Task: estimate the DFT-r2SCAN result for monoclinic Zr4Ru3PtGe4 (No. 6).
Answer: formation enthalpy -0.9 eV per atom

Q: What does MACE-MPA-0 (machine-learned potential) give for triclinic FeCo3Ni2 (No. 2)?
A: The formation enthalpy is 0.0 eV per atom.

Q: What does r2SCAN+rVV10 give for Ni6InPdSn3Sb (Pmm2) (remark: doubtful: it includes the strain energy of another functional's geometry)?
A: The formation enthalpy is -0.2 eV per atom.

Task: estimate the MACE-MPA-0 (machine-learned potential) result for tetragonal MnPd3Al4 (No. 123).
Answer: formation enthalpy -0.7 eV per atom